| crystal | case | method | remark | result |
|---|---|---|---|---|
| amorphous HfO2 with 6.7 OH per nm² | reaction SiMe3(NHSiMe3) → SiMe3* + NHSiMe3* (with one of the surface's OH pulled off it and onto the Si, so that the unit has no bond to the surface; SiMe3(NHSiMe3) = hexamethyldisilazane), 1.19 nm² cell | rev-vdW-DF2//r2SCAN+rVV10 | not checked against measurements; a product has no bond to the surface, and might desorb; one patch of a glass that a learned potential made | energy change of reaction from isolated reactants to adsorbed products -0.72 eV |
| bare (0001) face of ruthenium | reaction C3H8N* + H2O → NMe3 + OH* at a full inhibitor layer of trimethylamine (bound by NMe3 → C3H8N* + ½ H2; 3.2 per nm²), 1.57 nm² periodic slab model | RPBE//r2SCAN+rVV10 | r2SCAN+rVV10 missed its lab check on layers' densities and losses; includes a rearrangement of the surface | E_a from the adsorbed state 1.12 eV |
| Si0.5Ge0.5(100)-(2×1):H (1 H per dimer atom) | reaction Si-H* + Hf(NEtMe)4 → Si-Hf(NEtMe)3* + HNEtMe (Hf(NEtMe)4 = tetrakis(ethylmethylamido)hafnium), 10 Pa gas pressure, 1.22 nm² cell | transition-state theory on HSE06-D3(BJ)//r2SCAN+rVV10 | r2SCAN+rVV10 missed its lab check on sticking probabilities; crowded by its periodic images; one random arrangement of the alloy; with estimated vibrations | base-10 logarithm of the per-site net rate in s⁻¹ at 150 °C, assuming no competing reactions 1.0; base-10 logarithm of the per-site net rate in s⁻¹ at 250 °C, assuming no competing reactions 0.2; base-10 logarithm of the per-site net rate in s⁻¹ at 350 °C, assuming no competing reactions -0.4; base-10 logarithm of the per-site net rate in s⁻¹ at 450 °C, assuming no competing reactions -0.8 |
| bare TiN(100) slab | reaction C4H7O* + H2 → butanal + H* at a full inhibitor layer of butanal (bound by butanal → C4H7O* + ½ H2; 5.6 per nm²), 1.78 nm² periodic slab model | r2SCAN+rVV10 | - | H–C separation at the saddle point for the bond that forms 1.37 Å; transition-state distance of the cleaved H-H bond 1.04 Å; shorter of the two scissile carbon–titanium bond distances at the transition state 3.01 Å; carbon–titanium distance in the transition state for the longer of the two such bonds broken in the reaction 3.65 Å; d_TS(O–Ti) of the bond cleaved in the reaction 2.02 Å; lower bound on the magnitude of the imaginary vibrational frequency at the transition state 953 cm^-1 |